DFT results

* Cl1 Cs1 Np1 Te2 in P2_1/m, #11: r²SCAN+rVV10 hole eff. mass (c direction) 1.3 m_0, hole effective mass along the b axis 5.3 m_0
* As4 Fe1 Ni1 in P2/m, #10: r2SCAN shear modulus G 85.4 GPa, modulus of elasticity 209 GPa, ν 0.23, ρ 7.29 g/cm^3, bulk modulus 122 GPa, universal elastic anisotropy (AU) 1.8; vs experiment: Fe0.5Ni0.5As2 (alloy, loellingite, Pnnm): density = 7.28 g/cm³
* C3H6N6O5 in P2_1/c, #14: r²SCAN+rVV10 NN H–N separation 1.01 Å, NN O–N separation 1.24 Å, NN C–N separation 1.29 Å, NN C–O separation 1.35 Å
* B2 Dy3 Ni13 in P6/mmm, #191: r2SCAN ΔEf -0.43 eV atom⁻¹
* gamma-ammonium bromide: HSE06 theoretical direct band gap 5.59 eV, theoretical energy gap including spin-orbit interaction 5.49 eV
* ordered TiSb0.5P0.5 in P6_3/mmc, #194: r2SCAN DOS at the Fermi level 0.35 per eV per atom
* Hf1 Ir2 Sc3 in Pmc2_1, #26: r2SCAN bulk elastic modulus 106 GPa
* selenium in C2/m, #12: r²SCAN+rVV10 E_hull 86 meV atom⁻¹, E_coh 2.62 eV atom⁻¹, ρ 5.15 g/cm^3; vs experiment: Se (P3121): cohesive energy = 223.4 kJ/mol (enthalpy of atomisation at 298 K); Se (hexagonal-rhombohedral, gray, P3121): density = 4.8 g/cm³